- Ta2Nb4CN2 in C2, -0.5% uniaxial strain along [001]: DFT (PBE) computed band gap 0.00 eV
- InYAl2N4 in P-42m: PET-OMat-S (machine-learned potential) formation energy -0.96 eV/atom
- PbGeBr2I2 in R-3m: LAK computed smallest direct gap 1.782 eV
- GeSiP2 in P3m1: PET-OMAD-S (machine-learned potential) (remark: doubtful: it includes the strain energy of another functional's geometry) formation energy -0.03 eV/atom
- In2NP in P-3m1: r2SCAN+rVV10 density 6.882 g/cm³, mean distance to the nearest neighbour 2.487 Å, lattice constant a 3.416 Å, lattice constant c 6.559 Å, mean distance from the In site to its 3 nearest neighbours 2.400 Å
- magnesium monoxide (MgO): PBEsol+D3(BJ) mean electron effective mass 0.34 m_e
- CuRh2O4 in Fd-3m, -0.5% biaxial strain in the (001) plane: DFT (PBEsol) density 7.189 g/cm³, mean distance to the nearest neighbour 2.014 Å, shortest distance from Cu to its first shell of neighbours 2.005 Å, longest distance from Cu to its first shell of neighbours 2.005 Å, strain normal to the (001) plane 0.874 %
- 27R-carborundum, +1.5% [0001] uniaxial strain: MEAM (force field) energy relative to the unstrained cell 3.794 meV/atom, uniaxial stress, positive in tension 7.672 GPa